DFT results

| Crystal | Case | Functional | Remark | Result |
|---|---|---|---|---|
| thermal ALD of Ru on Ru(0001) from Ru(CH2CHCHCH2)(CO)3, then N2H4 | doses: 10 Pa for 2 s then 100 Pa for 10 s, with 5 s purges | a mean-field microkinetic model on r2SCAN+rVV10//rev-vdW-DF2 (worse than guessing on published processes) | this model missed its lab check; the precursor already loosens a ligand as it lands; the model has no sink for the precursor's carbon, so any that stays limits growth; no growth of Ru, with solid C favoured; that may be false, as this functional puts deposition too far uphill | net Ru growth per cycle (200 °C) 0.00 atoms/nm²; net Ru growth per cycle (300 °C) 0.00 atoms/nm² |
| thermal ALD of RuSi on Ru/Si-terminated CsCl-type RuSi(110) from Ru(acac)3, then SiHCl3, then H2 | doses: 10 Pa for 2 s then 100 Pa for 10 s then 100 Pa for 10 s, with 5 s purges, acac: acetylacetonate | a mean-field microkinetic model on rev-vdW-DF2 (worse than guessing on published processes) | this model missed its lab check; the model has no sink for the precursor's carbon, so any that stays limits growth; some by-products' volatility is assumed; saturation is unsure, as dense layers rebuild the surface; self-limited growth, off the film's composition, with solid SiO2 favoured; the amount may depend on the film's assumed reach | net Ru growth per cycle (300 °C) 0.27 atoms/nm²; net Si growth per cycle (300 °C) 0.40 atoms/nm² |